DFT results

freestanding (100)-oriented ZrO₂ thin film 8 cation layers thick, cut from the ferroelectric orthorhombic Pca2_1 phase, polar axis c, with 2 H2O taken up on each face per 26 Å² cell | HSE06 on r²SCAN+rVV10 geometries (remark: this method missed its lab check; sensitive to the arrangement of H; the k-mesh can miss a band edge) | ionisation potential from the bulk valence band maximum averaged over the two faces: 7.04 eV
freestanding (001)-oriented HfO₂ thin film 2 cation layers thick, cut from the ferroelectric orthorhombic Pca2_1 phase, polar axis c, with 2 H2O taken up on each face and 1 × (H⁺ taken off on the positive face and H⁺ added on the negative face) per 26 Å² cell | one-shot HSE06 on r²SCAN+rVV10 orbitals and geometries (remark: this method missed its lab check; sensitive to the arrangement of H; the k-mesh can miss a band edge) | ionization energy (IE) from the bulk VBM at the face with positive polarization charge: 6.79 eV | ionization energy from the bulk VBM at the negative polar surface: 6.93 eV
isolated slab with 6 metal-atom layers built from bulk P21/c Hf₀.₅Zr₀.₅O₂ in the (100) orientation, Hf and Zr in alternate planes, at +1.5% biaxial strain, bare | one-shot HSE06 on r²SCAN+rVV10 orbitals and geometries (remark: not checked against measurements; the k-mesh can miss a band edge) | mean ionization potential (IP) of the top and bottom surfaces: 8.28 eV | average electron affinity (EA) of the top and bottom surfaces: 3.20 eV | calculated energy gap (counting any surface states): 5.1 eV